Calculated properties

* Li3Ac2InPb4 (P-4m2, #115): r²SCAN unscreened Drude plasma frequency ħω_p 3.13 eV, minimum unscreened ħω_p over polarizations 0.66 eV, lowest plasmon energy 11.89 eV, solar absorptance at zero transmittance 45 %, visible light transmittance of a 10 nm film 17 %, bandwidth of hyperbolic dispersion 0.54 eV
* ZnCoP2O7 (C2, #5): r2SCAN+U electric field gradient Vzz at Zn 6.12 ×10²¹ V/m², EFG asymmetry (Zn) 0.10, unsigned quadrupole coupling constant (QCC) of Zn 18.1 MHz, highest NQR transition frequency for Zn 5.40 MHz, electric field gradient Vzz at Co 11.1 ×10²¹ V/m², EFG asymmetry (Co) 0.63
* Na2OsBr6 (P21/c, #14): r2SCAN+rVV10 average volume per atom 27 A^3/atom
* RaPb3Se4 (Cmmm): r2SCAN+rVV10 shifted to the HSE06 gap long-wavelength index of refraction 3.38, ion-clamped dielectric constant 11.4, 589 nm refractive index 4.42, optical birefringence (λ → ∞) 0.027, optical anisotropy Δn (589 nm) 0.081, photon energy hν at the 1 per micron onset of direct absorption 1.53 eV
* Sn3Br5F (C2/m, #12), 119Sn Mössbauer parameters: r2SCAN+rVV10 mean isomer shift δ with respect to CaSnO3 or SnO2 4.14 mm/s
* VIr2Pt (P4/mmm, #123): r²SCAN DOS at EF 0.68 per eV per atom
* Y2RhAgGa4 (Amm2): r²SCAN bulk elastic modulus 102 GPa
* Sr5P9 (Fdd2): r²SCAN Drude plasma energy ħΩ_p 1.09 eV, RMS Fermi velocity 2.28 ×10⁵ m/s, ρ·λ 99.6 ×10⁻¹⁶ Ω m², minimum plasma frequency 0.77 eV, largest intraband plasma frequency 1.41 eV, ρλ product along the best axis 64.8 ×10⁻¹⁶ Ω m²
* V2O5 (Pnma, #62): r2SCAN+rVV10 occupation n_3d per V atom 2.9, mean energy of the filled vanadium 3d states measured from the valence band edge -2.93 eV, occupation n_2p per O atom 4.7, mean energy of the filled oxygen 2p states measured from the valence band edge -2.01 eV
* VMoF6 (Fm-3m, #225): r2SCAN+U net spin moment 0.1 μB per atom
* Nb5Ir4Ga (P4/mmm, #123): r²SCAN electric field gradient Vzz at Ga -8.94 ×10²¹ V/m², EFG asymmetry (Ga) 0.00, unsigned quadrupole coupling constant (QCC) of Ga 37.0 MHz, highest NQR transition frequency for Ga 18.5 MHz
* Sr2InGaN (P21/m, #11): r2SCAN+rVV10 CIELAB lightness L* 69, colour parameter a* 1, yellowness (b*) -3, C*ab 4
* SrMg6In2 (P4/mmm, #123): r²SCAN nearest-neighbour In–In distance 2.84 Å, nearest-neighbour Mg–In distance 2.90 Å, nearest-neighbour Mg–Mg distance 3.16 Å, nearest-neighbour Sr–In distance 3.63 Å
* CuIn5Te8 (P-42m): r2SCAN+rVV10 nearest-neighbour Cu–Te distance 2.59 Å, nearest-neighbour In–Te distance 2.77 Å
* NaGa2Br3 (I4/mmm, #139): r2SCAN+rVV10 shifted to the HSE06 gap calculated E_onset − Eg 0.01 eV, photon energy hν at the 10 per micron onset of direct absorption 3.04 eV, absorption coefficient at 589 nm from direct transitions 0.00 per μm, theoretical maximum power conversion efficiency of a 0.5 μm thick solar cell from direct absorption 14.5 %
* Ba3Rh2In3 (Cmcm, #63): r²SCAN absorption cross section per unit volume of a small sphere in water from 400 to 700 nm 25 μm²/μm³, absorption cross section per unit volume of a small sphere in water from 700 to 1350 nm 6.8 μm²/μm³
* NdMnPO (P4/nmm, #129): r²SCAN E(VB) − E(VB−1) in the spin channel of the valence-band maximum 0.00 eV
* NbVIr2Ge2 (Pm, #6): r²SCAN hull distance 13 meV per atom, E_coh 6.15 eV atom⁻¹, density 10.92 g/cm^3, formation energy per atom including spin-orbit coupling -0.627 eV atom⁻¹
* CeGd2TaO7 (Cmcm, #63): HSE06 calculated Eg (direct) 3.14 eV
* Ca3Cu2O4I2 (I4/mmm): HSE06 calculated bandgap 2.2 eV
* Nb3RhC (Cmcm, #63): r²SCAN CIELAB lightness L* 80, colour parameter a* 0.00, yellowness (b*) 4, C*ab 4
* Sr(ClO4)2·4H2O (P-1, #2): r2SCAN+rVV10 valence-band density-of-states effective mass 14 m_e, valence-band effective DOS at 300 K 1.3e+21 cm^-3, VB1–VB2 splitting 0.00 eV
* Zr4In5Ga2 (P2/m, #10): r²SCAN DOS at EF 0.48 per eV per atom
* ZrCoRuSi2 (I-4m2, #119): r²SCAN electric field gradient Vzz at Si -1.58 ×10²¹ V/m², EFG asymmetry (Si) 0.16